When K₂HF (space group R-3m) is calculated with r2SCAN+D4, the electron effective mass m* is 0.57 m0.